Calculated properties

At the derived from the RPA on formation and cohesion (on r2SCAN's orbitals) level, orthorhombic LaBO$_3$ shows an E$_{form}$(RPA) normalised by the number of O atoms of -5.55 eV.

At the r2SCAN+rVV10 level, monoclinic PmTl$_3$Se$_3$ (P2$_1$/m) shows a formation energy per atom of -1.08 eV per atom.

At the r2SCAN+rVV10 level, tetragonal Al$_2$SeS$_2$ (I4$_1$md) shows a D$_{calc}$ of 2.73 g/cc, an energy relative to competing phases of 18 meV atom⁻¹ and a cohesive energy of the solid of 4.42 eV per atom.

According to r²SCAN, rhombohedral Fe$_{17}$ErNd (R3m) has a D$_{calc}$ of 7.97 g/cc, an energy relative to competing phases of 39 meV atom⁻¹ and a density of states at the Fermi energy of 0.60 per eV per atom.

At the r2SCAN+U level, cubic TiNi$_2$O$_4$ (Fd$\bar{3}$m) shows a max. atomic moment of 1.69 Bohr magnetons, a saturation magnetic polarisation J$_s$ of 0.64 T and a FM stabilisation energy against the most favourable competing order of 1 meV per magnetic atom.

At the r²SCAN level, orthorhombic Cs$_2$As$_3$ (Fmmm) shows an electronic part of the relative permittivity at the r²SCAN level of 4.88.

According to r²SCAN, cubic BN (F$\bar{4}$3m) has a net magnetization of 0.00 Bohr magnetons per atom.

According to r²SCAN, monoclinic Cs$_2$KCO$_3$F (C2) has a D$_{calc}$ of 3.91 g/cc, an energy relative to competing phases of 24 meV atom⁻¹ and a cohesive energy of the solid of 4.52 eV per atom.

At the HSE level, cubic Bi$_5$AgS$_8$ (F$\bar{4}$3m) shows a calculated band gap E$_g$ of 2.12 eV.

At the r²SCAN level, hexagonal Al$_3$Y$_2$Si (P6/mmm) (non-spin-polarized) shows a modulus of rigidity (G) of 59 GPa and an E of 142 GPa.

At the the RPA on the bulk modulus (on r2SCAN's orbitals) level, monoclinic Sn$_4$Ni$_2$Co (C2/m) shows a RPA bulk modulus of 121.5 GPa.

According to r²SCAN, hexagonal Al$_3$TcZr$_2$ (10$\bar{1}$0) (P6$_3$/mmc) has an E$_{surf}$ of 1.76 J/m².

At the r²SCAN level, chalcopyrite AlLiTe$_2$ shows a formation energy per atom of -0.86 eV per atom.

According to r²SCAN, tetragonal Pd$_2$BaSb$_2$ (101) (P4/nmm) has a work function Φ of 2.93 eV.

According to r²SCAN, monoclinic In$_2$Ag$_2$GeS$_6$ (Cc) has a net magnetization of 0.00 Bohr magnetons per atom.

At the r²SCAN level, tetragonal CdPd$_{15}$Th$_4$ (001) (P4/mmm) shows an E$_{surf}$ of 1.29 J/m².

According to the RPA on the volume (on r2SCAN's orbitals), YCu4Al2 (Cmmm) has a volume in the random-phase approximation of 15.90 Å3/atom.

At the r²SCAN level, tetragonal TiCaO$_3$ (I4/mcm) shows a formation energy per atom of -3.43 eV per atom. In experiments on TiCaO3 (monoclinic), the formation enthalpy is -1662 kJ/mol.

At the r²SCAN level, LiCu2AsS4 (I-42m) shows a modulus of rigidity (G) of 27 GPa and an E of 71 GPa.

According to r²SCAN, the (11-20) surface of BeGaPSe (R3m) has an E$_{surf}$ of 0.75 J/m².

At the AFQMC on cohesion (against r2SCAN) level, orthorhombic CaSrF$_4$ (Cmc2$_1$) shows an auxiliary-field quantum Monte Carlo correction to the cohesive energy of -0.10 eV per atom.

According to r²SCAN, tetragonal Cd$_3$Ti$_4$ (I4/mmm) has a mean atomic volume of 18.5 Å3/atom.

According to r²SCAN, Ti3MoB4 (Amm2) has a D$_{calc}$ of 5.65 g/cc, an energy relative to competing phases of 9 meV atom⁻¹, a cohesive energy of the solid of 6.43 eV per atom and a density of states at the Fermi energy of 0.45 per eV per atom.

According to r²SCAN, hexagonal FeSc$_6$As$_2$ (21$\bar{3}$0) (P$\bar{6}$2m) has an E$_{surf}$ of 1.10 J/m².

According to r²SCAN, antiperovskite Ca$_3$GeN has a modulus of rigidity (G) of 43 GPa and an E of 104 GPa.

According to rev-vdW-DF2, monoclinic Sc$_5$SbTe$_5$ (Cm) has a formation energy per atom of -1.20 eV per atom.

At the r²SCAN level, orthorhombic RaSiN$_2$ (Cmce) shows a bulk elastic modulus of 95 GPa.

At the HSE06+D3 level, tetragonal ZnCdTe$_2$ (P$\bar{4}$m2) shows a bulk modulus calculated with the HSE06 hybrid functional of 50 GPa, a G$_{HSE06}$ of 18 GPa, a modulus of elasticity (HSE06) of 49 GPa, a mean sound speed of 1.98 km s⁻¹ and a minimum shear modulus of 11.3 GPa.

According to r2SCAN+rVV10, tetragonal Ca$_2$Ba$_2$P$_2$O (I4/mmm) has a bulk elastic modulus of 55 GPa.

At the r²SCAN level, PtSnTe (P213) shows a bulk elastic modulus of 107 GPa.

At the scattering in proportion to the density of states in r2SCAN level, BaSi2-type BaGe$_2$ (temperature: 900) shows a thermoelectric power of the undoped compound at 900 K, with relaxation time inversely proportional to the density of states of 142 uV/K.

At the r2SCAN+U level, Li2NiSiO4 (Pmn21) shows a D$_{calc}$ of 3.42 g/cc and an energy relative to competing phases of 34 meV atom⁻¹.